First-principles data

According to HSE06 on r2SCAN geometries, an O atom (bonded to 1 In and 2 Zn; 2.51 Å from the defect) at an O vacancy holding one H (charge -1; as H on metal; the missing O was bonded to 2 In, 1 Ga and 1 Zn; nearest metals Ga at 2.1 Å, In at 2.2 Å, Zn at 2.2 Å, In at 2.4 Å and Zn at 3.2 Å) in non-crystalline In–Ga–Zn oxide with [In]:[Ga]:[Zn] = 1:3:2 (remark: such values missed their lab check; a learned potential made the glass; it may ionize in a larger cell; metals trap two of the electrons, and in HSE06 such forms are almost never as stable as charge +1) has a ¹⁷O quadrupole coupling constant (C_Q) of 4.36 MHz.